Computed values

PBE gives the neutral point defect V_Nb in NbMoS4 [P-6m2] (simulation box of 24 atoms) an average DOS within approximately ±0.4 eV of the Fermi level of 0.275 states/eV per atom.

PBEsol gives TaNbN [P3m1] a Debye temperature from elastic wave velocities of 459.8 K.

HSE06@PBE predicts that the CaI2 (001) surface [Pnnm] (13.7 Å slab) has an electron affinity (EA) of 1.96 eV.

PBE+D3(BJ) predicts that Bi substituting for Se in InGaSeTe [P-6m2] (25% Bi) has a calculated electronic gap between occupied and empty levels of 0.000 eV.

PBEsol predicts that CuMnAs [P4/nmm] (remark: not the ground state) has a calculated band-gap energy of 0.00 eV.

LDA gives a neutral Se vacancy in a sheet of HfSSe (36-atom cell) a thickness t measured between outermost atomic centres of 3.204 Å, a mean radial displacement of the defect's first coordination shell (positive outward) of 0.354 Å and a maximum atomic displacement in the host lattice of 0.355 Å.

r2SCAN predicts that the point defect Hf_La in LaB6 [Pm-3m] (1 of 4 replaced) has a substitution energy E_sub of 4.40 eV.

r2SCAN gives the NaBiF6 (001) surface [Fm-3m] (4.3 Å slab) a γ_surf of 0.12 J/m^2.

PBE gives an atomically thin sheet of ZrSnSe4 an average DOS within approximately ±0.4 eV of the Fermi level of 0.196 states/eV per atom.

HSE06@PBE predicts that the GaBAsSb (11-20) surface [R3m] (7.7 Å slab) has a calculated minimum direct band gap of 1.596 eV.

r2SCAN gives a sheet of Ge2Sb2Se5 an ionization potential (IP) of 5.32 eV.

PBE predicts that the ordered Si0.5Ge0.5 (001) surface [C2/c] (H-terminated 8.3 Å slab) has an ionization potential (IP) of 4.96 eV.